Calculated properties

At the r2SCAN level, a (010) slab of Er₃Sb₂Se (Immm, orthorhombic) shows a work function of 3.2 eV.

According to r2SCAN+rVV10, SrAlSi (P-6m2) has a shear elastic modulus of 44 GPa and a Young's modulus of 105 GPa.

According to r2SCAN, Bi₄Si₃O₁₂ (I4̄3d, cubic) has a density of 6.74 g/cm³, a ΔE vs. competing phases of -24 meV per atom and a cohesive energy of 5.19 eV/atom. Measurements on Bi4Si3O12 (I-43d) find a density of 6.6 g/cm³ (eulytite, 298 K).

According to r2SCAN+U, Cu2NiTeO6 (Ibca) has a maximum magnetic moment on an individual atom of 1.69 Bohr magnetons, a magnetisation μ0M of 0.00 T and a ferromagnetic stabilization energy relative to the lowest competing magnetic order of -9 meV per magnetic atom.

At the r2SCAN level, a (211) slab of L12 YAl₃ (Pm3̄m, cubic) shows a surface formation energy of 1.1 J/m^2.

According to r2SCAN+rVV10, Mg₄Al (Immm, orthorhombic) has a net spin moment of 0.0 μB/atom.

According to r2SCAN, Ti₂TaSn (Cmcm, orthorhombic) has an average volume per atom of 18 A^3/atom.

At the r2SCAN+rVV10 level, ordered Mg₀.₂₅Hg₀.₂₅Cd₀.₅Te (I4̄, tetragonal) shows an elongation ratio of the Wulff shape of 1, a flatness of the Wulff polyhedron of 1.13, a proportion of the equilibrium particle surface occupied by the dominant facet type of 53 %, a weighted surface energy γ̄ (Wulff shape) of 0.36 J/m^2, a formation energy ΔEf for a 5 nm crystallite of -0.446 eV/atom and a particle sphericity from the Wulff construction of 0.91.

According to r2SCAN, TaW₃B₄ (Pmm2, orthorhombic) has an average volume per atom of 11 A^3/atom.

At the r2SCAN+rVV10 level, Ge₃Te₄ (P2₁2₁2₁, orthorhombic) shows a formation energy of 0.0 eV/atom.

At the r2SCAN level, SrMg₂As₂ (P3̄m1, trigonal) shows a net spin moment of 0.0 μB/atom.

According to r2SCAN+rVV10, InAl₂As₃ (Cc, monoclinic) has a formation energy of -0.5 eV/atom.

At the the study of a defect (r2SCAN+rVV10, against HSE06's band edges, with one trapped carrier's self-interaction removed) level, In on Mg's site in Mg2CdZn2Te5 (I-4m2) shows a defect formation energy at mid-gap under the most favorable growth conditions of 0.29 eV and a formation energy of the defect on its preferred site (Fermi level at midgap, most favourable chemical potentials) of 0.29 eV.

According to r2SCAN+rVV10, scheelite-type AgReO₄ has a density of 7.36 g/cm³, a ΔE vs. competing phases of -151 meV per atom and a cohesive energy of 5.19 eV/atom. Experiment gives AgReO4 (I41/a) a density of 7.05 g/cm³ (298 K).

At the r2SCAN0 level, Hf₇RuO₁₆ (Fm3̄m, cubic) shows a density of 10.63 g/cm³ and a ΔE vs. competing phases of 117 meV per atom.

According to r2SCAN+D4, 2H-WTe2 (P63/mmc) has a K0 of 38 GPa.